First-principles data

| Formula | Symmetry | Case | Theory | Remark | Result |
|---|---|---|---|---|---|
| reaction Ni(cyclo[C(CHCH3)CHCHCHCH])* → Ni* + cyclo[C(CHCH3)CHCHCHCH]* on Ni-terminated δ-Ni2Si(100) (axes b < a < c) | - | - | r2SCAN+rVV10//rev-vdW-DF2 | this method puts whole depositions too far uphill | reaction energy E_rxn, non-interacting separate adsorbates 0.65 eV |
| gas-phase reaction BMe2(NCO) → BMe2 + NCO | - | - | CCSD(T)//PBE0-D3(BJ) | not checked against measurements | BDE at 298 K 565.4 kJ mol⁻¹ |
| bare TiN(100) | - | reaction MoCl5 → MoCl4* + Cl* at a full inhibitor layer of benzotriazole (bound by benzotriazole → C6H4N3* + ½ H2; 5.0 per nm²), 1.78 nm² cell, gas at 10 Pa | transition-state theory on rev-vdW-DF2//r2SCAN+rVV10 | not checked against measurements; from a constrained structure, not a true saddle; with estimated vibrations | log10 of the reactive uptake coefficient at 400 °C -36.3 |
| 4H-SiC | P63mc | Rh on Si's site, on the 2b site with 4 C neighbours at a mean 1.89 Å, with the pure elements as reservoirs | HSE | a hybrid suits this metal reservoir poorly; not checked against measurements | ΔHf (EF = E_VBM + Eg/2) 4.34 eV; stable charge state q at midgap EF 1 e; defect formation energy of the +1 charge state for EF at the valence band edge 2.77 eV; defect formation energy of the 0 charge state for EF at the valence band edge 4.35 eV; defect formation energy of the -1 charge state for EF at the valence band edge 6.50 eV; defect formation energy of the -2 charge state for EF at the valence band edge 9.13 eV |
| atomic F adsorbed on Si-terminated tetragonal MoSi2(112) precovered with 12.1 F per nm² | - | 1.24 nm² cell | RPBE//rev-vdW-DF2 | the same calculation in rev-vdW-DF2 missed its lab check on clean surfaces; the surface itself rearranges; the layer rearranges into a higher form than its reference, and a lower one may exist; may include a further rebuilding of the surface | adsorption energy E_ads (negative = bound) -4.07 eV; change in adsorption energy relative to the clean surface (positive = weaker binding) 1.14 eV |
| HBr adsorbed on bare hexagonal La2O3(0001) | - | coverage 0.83 × 10¹⁴ cm⁻², molecular state | r2SCAN+rVV10 | not checked against measurements; at best metastable, as a reacted form is lower in r2SCAN+rVV10 | adsorption energy (negative if bound) -0.32 eV |
| scandium trialuminide | Pm-3m | freestanding 1.18-nm-thick (111)-oriented thin film, 5 ML, T = 300 K, I ∥ [1-21] | PBEsol on rescaled r2SCAN geometries | not checked against measurements | ballistic conductance divided by width (Gb/W) 5.30 G₀/nm; ballistic Landauer conductance per cross-sectional area G/A 0.349 ×10¹⁵ S/m²; conductance per unit cross section relative to bulk in the ballistic limit 0.616; CRTA conductivity divided by the bulk value at identical τ 0.330 |
| reaction Co(tmeda)(C2H4)Cl* → Co(tmeda)Cl* + C2H4* on Al/Co-terminated CoAl(110) | - | tmeda: tetramethylethylenediamine | harmonic transition-state theory on RPBE//rev-vdW-DF2 | may include the slab's own magnetism | log10(k_rev/s⁻¹) at 300 °C, per site at unit coverages 5.4 |
| amorphous gallium zinc oxide (2:1 Ga:Zn) with one O replaced by F | - | O site originally coordinated by two Ga (1.80, 1.84 Å) and one Zn (2.13 Å), Fermi level at the CBM, referenced to ½F2 and ½O2 | HISS | a learned potential made the glass; not checked against measurements; one site in one model | formation energy in charge state +1 -0.14 eV |
| LuPtGa | Pnma | r2SCAN structure, axes b < a < c | LAK | - | ⟨vF⟩ 6.13 ×10⁵ m/s |
| (111)-oriented SrF2 surface | - | reaction Sr* + 2 F* + 2 Al(CH3)3(g) → Sr vacancy + Sr(CH3)2(g) + 2 AlF(CH3)2(g) at a top Sr atom (originally bonded to 7 F), A = 1.29 nm² per surface cell | rev-vdW-DF2//r2SCAN+rVV10 | r2SCAN+rVV10 missed its lab check on which materials etch | energy of the overall reaction per atom removed 7.49 eV |
| a-InGaZnO (In:Ga:Zn = 1:3:6) | - | O atom (neighbours Ga at 1.81 Å (which has 3 O), Ga at 1.83 Å (3 O), Zn at 2.04 Å (4 O); 2.63 Å from the defect) at an O vacancy holding one H (charge 0; as H on metal; the missing O was bonded to 1 Ga and 3 Zn; nearest metals Ga at 1.8 Å, Zn at 1.9 Å, Zn at 2.2 Å, Zn at 2.7 Å and Zn at 3.3 Å) | r²SCAN | not checked against measurements; a learned potential made the glass; this form is never the stable one in HSE06 | ¹⁷O Fermi contact term -39.6 MHz; smallest-magnitude principal component of the oxygen-17 hyperfine interaction -27.8 MHz; ¹⁷O hyperfine tensor eigenvalue of second-largest magnitude -28.2 MHz; principal ¹⁷O HFCC (largest in magnitude) -62.9 MHz |
| the reaction MoO* → Mo* + O* on Mo(110) precovered with 7.1 C per nm² | - | 1.12 nm² cell | harmonic transition-state theory on rev-vdW-DF2 | this method missed its lab check on clean surfaces' barriers; the surface itself rearranges; the layer rearranges into a higher form than its reference, and a lower one may exist; the layer has a lower arrangement that the search missed; the search may have missed a lower arrangement of the layer; may include a further rebuilding of the surface; only an estimate, as no saddle converged | lg(k_fwd/s⁻¹) at 200 °C 3.3; lg(k_fwd/s⁻¹) at 300 °C 5.0; lg(k_fwd/s⁻¹) at 400 °C 6.2 |
| formation of the Ga(OH)⁺/Cl⁻ ion pair in electron collisions with free GaCl(OH) molecules | - | - | PBE0-D3(BJ)//ωB97X-D3(BJ) | not checked against measurements | 0 K thermochemical threshold energy 8.20 eV |
| amorphous Si3N4 with 4.3×10¹⁴ cm⁻² NH2 and 4.3×10¹⁴ cm⁻² NH | - | reaction [C4H7O2]* + Ru(tmm)(CO)3 → [C4H7O2]Ru(tmm)(CO)2* + CO (Ru(tmm)(CO)3 = tricarbonyl(trimethylenemethane)ruthenium) at a full inhibitor layer of butanoic acid (bound by nPrCOOH + NH2* → C4H7O2* + NH3; 4.3 per nm²), less one molecule per cell,, 1.16 nm² supercell, gas pressure 10 Pa | transition-state theory on r2SCAN+rVV10 | not checked against measurements; an unconfirmed saddle; its edge-sharing tetrahedra may be unusually reactive; one patch of a glass that a learned potential made; the slab has a lower form; with estimated vibrations | log10 of the net rate per site in s⁻¹ at 150 °C, ignoring competing reactions -19.7; log10 of the net rate per site in s⁻¹ at 250 °C, ignoring competing reactions -16.0; log10 of the net rate per site in s⁻¹ at 350 °C, ignoring competing reactions -13.4 |
| Si0.5Ge0.5(100)-(2×1) with the dangling bond of each dimer atom saturated by one H | - | HfCl4 adsorbed, slab cell with a surface area of 1.22 nm² | transition-state theory on r2SCAN+rVV10 | not checked against measurements; one random arrangement of the alloy | Arrhenius activation energy for molecular desorption (250 °C) 0.40 eV; log10(ν_des / s⁻¹) for desorption of the intact molecule at 250 °C 16.3; 150 °C rate constant for desorption as the intact molecule, as log10(k/s⁻¹) 11.4; 250 °C rate constant for desorption as the intact molecule, as log10(k/s⁻¹) 12.4; 350 °C rate constant for desorption as the intact molecule, as log10(k/s⁻¹) 13.0 |
| hydroxylated α-Al2O3(0001), with 15.3 bridging OH per nm² | - | reaction (O)2Al(OiPr)* + H2O → (O)2Al(OH)* + iPrOH (co-reactant's ligand exchange; following O-H* + AlMe2(OiPr) → O-AlMe(OiPr)* + CH4 and then O-H* + O-AlMe(OiPr)* → (O)2Al(OiPr)* + CH4; the grafted Al is bonded to one Al, two O and one OH of the surface), 1.37 nm² cell | transition-state theory on r2SCAN+rVV10 | this method missed its lab check on barriers; the products lie above the transition state | base-10 logarithm of the per-site rate (s⁻¹, per free site) of barrier crossing from the gas at 1 Torr and 100 °C 5.0; base-10 logarithm of the per-site rate (s⁻¹, per free site) of barrier crossing from the gas at 1 Torr and 200 °C 4.4; base-10 logarithm of the per-site rate (s⁻¹, per free site) of barrier crossing from the gas at 1 Torr and 300 °C 4.0; base-10 logarithm of the per-site rate (s⁻¹, per free site) of barrier crossing from the gas at 1 Torr and 400 °C 3.8; log10[k(100 °C)/s⁻¹], starting from the adsorbed state 6.0; log10[k(200 °C)/s⁻¹], starting from the adsorbed state 7.6 |
| substitutional Mn on Ru sites at the RuAl(110)/TiN(111) interface (Ti-terminated TiN) | - | area per solute 1.64 nm², supercell with 13:21 surface cells, rotation angle 11.3°, in-plane strains in TiN of 1.7% and -1.2% | RPBE | not checked against measurements; an idealized interface, with no sites tried inside the TiN | impurity segregation energy at the most favourable site with respect to a substitutional lattice site in bulk RuAl (negative = exothermic) 0.06 eV |
| a-InGaZnO (In:Ga:Zn = 4:2:3) | - | O atom (bonded to 1 In and 2 Zn; to 1 In, 1 Ga and 2 Zn without the defect; 1.54 Å from the defect) at interstitial H (charge -1; as a hydroxyl; nearest metals Zn at 2.3 Å, Ga at 2.3 Å, Zn at 2.6 Å, Zn at 2.7 Å and In at 2.7 Å) | HSE06 on r2SCAN geometries | such values missed their lab check; a learned potential made the glass; metals trap two of the electrons, and in HSE06 such forms are almost never as stable as charge +1 | C_Q (e²qQ/h) of ¹⁷O 3.92 MHz |
| CO2 adsorbed on bare MgO(100) | - | coverage 0.71 per nm², intact | r2SCAN+rVV10 | - | net Bader charge of the adsorbate -0.42 e; vacuum level shift ΔE_vac due to adsorption 0.79 eV |
| HfSiO4 | I41/amd | interstitial B | HSE | a lower state may be missing; a charge may not be stable; the host's gap may be too narrow; this method missed its lab check | ε(−/2−) − Ev 5.87 eV; Ec − ε(−/2−) 1.35 eV; ε(2−/3−) − Ev 5.90 eV; Ec − ε(2−/3−) 1.32 eV |
| interstitial H near the interface of nitrided SiO2 on 4H-SiC(11-20) | - | depth of 1.5 Å in amorphous SiO2 from interface 2, 1 N neighbor(s) in charge state +1, 1 Si neighbor(s) in charge state -1 | TASK | one site in one model; shallow levels aren't counted; its depth differs with its charge | thermodynamically stable charge state with EF at the 4H-SiC valence band maximum 1 e; lowest-formation-energy charge state at the 4H-SiC conduction band minimum -1 e |
| isolated neutral Br–Lu atom pair | - | lowest-energy state found, with respect to the isolated atoms | scalar-relativistic LDA | not checked against measurements | V(r = 1.4 Å) 33.90 eV; V(r = 1.5 Å) 20.82 eV; V(r = 1.6 Å) 11.94 eV; V(r = 1.8 Å) 1.672 eV; V(r = 2 Å) -3.055 eV; V(r = 2.2 Å) -5.030 eV |
| the gas-phase oxidative addition Ir(EtCp) + NH3 → IrH(EtCp)(NH2) | - | - | ωB97X-D3(BJ) | - | atomic charge of Ir in the first reactant from Hirshfeld population analysis 0.04 e; length of the reacting N–H bond in the second reactant 1.01 Å; N-H Mayer BO (reacting bond, reactant 2) 1.00; net atomic charge of N in the second reactant from Hirshfeld analysis -0.33 e |